Calculated properties

We ran r²SCAN on Na₃Nd₂ErS₆ (sodium neodymium erbium sulfide) (C2/m) and found that its mean atomic volume is 23.7 Å^3/atom.
When Cu₂NiSnS₄ (copper nickel tin sulfide) (P1) is calculated with r²SCAN, the mean atomic volume is 19.2 Å^3/atom.
We ran r²SCAN+rVV10 on Sr2NiRh (R3m) and found that its mean atomic volume is 30.1 Å^3/atom.
When Cr₃Ag₈O₁₂I₂ (P6₃/m) is calculated with r²SCAN, the mean atomic volume is 15.7 Å^3/atom.
We ran r²SCAN on Y3Mg3RhCuAl (P-6) and found that its mean atomic volume is 22.0 Å^3/atom.
We ran r²SCAN on La₃Pt₃Ge (lanthanum platinum germanide) (C2/m) and found that its mean atomic volume is 24.0 Å^3/atom.
We ran r²SCAN+rVV10 on BaK₂GeSe₄ (I4̄2m) and found that its mean atomic volume is 29.7 Å^3/atom.
We ran r²SCAN on InNbP₂O₁₂S (Cc) and found that its mean atomic volume is 14.7 Å^3/atom.
When BaPd (Cmcm) is calculated with r²SCAN, the mean atomic volume is 30.6 Å^3/atom.
When Mg2Ni2Zn (P4/mbm) is calculated with r²SCAN, the mean atomic volume is 14.8 Å^3/atom.
We ran r²SCAN on Ba₂AgUO₆ (barium silver uranium oxide) (C2/m) and found that its mean atomic volume is 16.2 Å^3/atom.
When NdPtSb (neodymium platinum antimonide) (P6₃mc) is calculated with r²SCAN, the mean atomic volume is 24.4 Å^3/atom.
When CrFe4Ir (F-43m) is calculated with r²SCAN, the mean atomic volume is 12.6 Å^3/atom.
When the Fe-Bi compound FeBi₂ (I4/mcm) is calculated with r²SCAN, the mean atomic volume is 23.9 Å^3/atom.
When YZrF7 (P21) is calculated with r²SCAN, the mean atomic volume is 15.5 Å^3/atom.
We ran r²SCAN+rVV10 on TbScSb (terbium scandium antimonide) (P4/nmm) and found that its mean atomic volume is 25.4 Å^3/atom.
When the Ca-Ir-Al compound CaIr₂Al₄ (Pnma) is calculated with r²SCAN, the mean atomic volume is 17.3 Å^3/atom.
We ran r²SCAN on YMgTiS₄ (yttrium magnesium titanium sulfide) (Imma) and found that its mean atomic volume is 22.3 Å^3/atom.
We ran r²SCAN+U+rVV10 on MnIF (P2₁/c) and found that its mean atomic volume is 23.9 Å^3/atom.
We ran r²SCAN on the Ti-Fe-Co compound Ti₄Fe₃Co₂ (P3̄m1) and found that its mean atomic volume is 13.3 Å^3/atom.
When C26H48N2O4 (P-1) is calculated with r²SCAN+rVV10, the mean atomic volume is 7.8 Å^3/atom.
When Ga₂SiTe (I4̄2d) is calculated with r²SCAN+rVV10, the mean atomic volume is 25.5 Å^3/atom.
We ran r²SCAN on Mg9In2Al (P4/mmm) and found that its mean atomic volume is 21.7 Å^3/atom.
We ran r²SCAN+rVV10 on LaInCl4 (Pnma) and found that its mean atomic volume is 26.6 Å^3/atom.
We ran r²SCAN+rVV10 on Na₂InAcI₆ (sodium indium actinium iodide) (R3) and found that its mean atomic volume is 42.6 Å^3/atom.
When the Sr-Co-Ga compound SrCoGa₄ (Pmma) is calculated with r²SCAN, the mean atomic volume is 18.4 Å^3/atom.
When the Ba-Ag-Au compound Ba₂Ag₂Au (Amm2) is calculated with r²SCAN, the mean atomic volume is 31.1 Å^3/atom.
We ran r²SCAN on AuSc4Se2S (P2/m) and found that its mean atomic volume is 20.2 Å^3/atom.
We ran r²SCAN on the Sr-Ag-Ga-Al compound Sr₂AgGa₃Al₄ (P4̄m2) and found that its mean atomic volume is 21.2 Å^3/atom.
When the Fe-Ni-Cu compound FeNiCu₂ (Pmm2) is calculated with r²SCAN, the mean atomic volume is 11.4 Å^3/atom.
When Ra₂EuBiO₆ (radium europium bismuth oxide) (C2/m) is calculated with r²SCAN, the mean atomic volume is 16.8 Å^3/atom.
We ran r²SCAN+rVV10 on Na3NdTm2Te6 (C2/m) and found that its mean atomic volume is 31.1 Å^3/atom.